First-principles data

[r2SCAN meta-GGA] SnHgAg₂TeS₃ (P1, triclinic): bulk modulus = 48 GPa
[r2SCAN meta-GGA] Pd₅Ba (P6/mmm, hexagonal): bulk modulus = 111 GPa
[r2SCAN meta-GGA] In₈NiSc₂ (P4/mmm, tetragonal): bulk modulus = 72 GPa
[r2SCAN meta-GGA] Pd₂Ge (I4/mmm, tetragonal): bulk modulus = 153 GPa
[r2SCAN+rVV10] ScInTe3 (R3c): bulk modulus = 52 GPa
[r2SCAN meta-GGA] Cu₁₅Rh₂Sr₂ (R3̄m, rhombohedral): bulk modulus = 111 GPa
[r2SCAN meta-GGA] SnIr₃La₆ (P2₁/m, monoclinic): bulk modulus = 58 GPa
[r2SCAN meta-GGA] Sr₂K₂Si₂O₇ (P3̄1m, trigonal): bulk modulus = 91 GPa
[r2SCAN meta-GGA] GaAuTe₂ (Ibam, orthorhombic): bulk modulus = 18 GPa
[r2SCAN+rVV10] TiK₂Si₃O₉ (R3, rhombohedral): bulk modulus = 51 GPa
[r2SCAN meta-GGA] MoHfC₂ (P6₃/mmc, hexagonal): bulk modulus = 305 GPa
[r2SCAN+rVV10] BiY₃Te₃ (P2₁/m, monoclinic): bulk modulus = 41 GPa
[r2SCAN meta-GGA] BaGe4O9 (P321): bulk modulus = 99 GPa
[r2SCAN meta-GGA] SnIn₂HgAu₂ (P4̄m2, tetragonal): bulk modulus = 68 GPa
[r2SCAN meta-GGA] NbCo2B (P21/c): bulk modulus = 241 GPa
[r2SCAN meta-GGA] AlSm₃O₆ (Cmc2₁, orthorhombic): bulk modulus = 146 GPa
[r2SCAN+U] NiMgGe₂O₆ (R3, rhombohedral): bulk modulus = 202 GPa
[r2SCAN+U] NaV₃O₁₃P₂ (Pna2₁, orthorhombic): bulk modulus = 34 GPa
[r2SCAN meta-GGA] Ni₄YP₂ (P4₂/mnm, tetragonal): bulk modulus = 182 GPa
[r2SCAN meta-GGA] In₂Au₄Pd (Cmmm, orthorhombic): bulk modulus = 118 GPa
[r2SCAN meta-GGA] Nb₄Ra₅O₁₅ (P3̄m1, trigonal): bulk modulus = 114 GPa
[r2SCAN+rVV10] BeHg₃Te₄ (I4̄2m, tetragonal): bulk modulus = 47 GPa
[r2SCAN meta-GGA] orthorhombic Fe3B (Pnma): bulk modulus = 210 GPa
[r2SCAN meta-GGA] AuLuS₂ (P6₃/mmc, hexagonal): bulk modulus = 65 GPa